Computed values

- amorphous InGaZnO4 (cooled at 270 K/ps), O atom (bonded to 1 In and 2 Ga; 2.74 Å from the defect) at an O vacancy holding two H (charge 0; as two H on metals; the missing O was bonded to 2 In, 1 Ga and 1 Zn; nearest metals Ga at 1.8 Å, In at 2.2 Å, In at 2.3 Å, Zn at 2.3 Å and In at 3.6 Å): HSE06 on r²SCAN geometries (remark: such values missed their lab check; a learned potential made the glass) quadrupole coupling C_Q of ¹⁷O 4.73 MHz
- amorphous In-Ga-Zn oxide (In:Ga:Zn = 3:1:2), In atom (bonded to 6 O at 2.10 to 2.59 Å), defect-free, quenched sample 1: LAK on r²SCAN geometries (remark: such values missed their lab check, which had only other elements; a learned potential made the glass) quadrupole coupling C_Q of ¹¹⁵In -250 MHz
- clean (100) surface of Si0.5Ge0.5 with p(2×2) ordering of buckled dimers, AsH3 adsorbed, cell footprint 1.22 nm²: r²SCAN+rVV10 (remark: not checked against measurements; one random arrangement of the alloy) molecular adsorption energy (negative if bound) -0.98 eV
- SiH3Cl/CoSi2(111) (Si-terminated): rev-vdW-DF2 (remark: this method missed its lab check) adsorption energy (negative if bound) -0.29 eV, formation energy (against SiH4(g), HCl(g) and H2(g)) -1.05 eV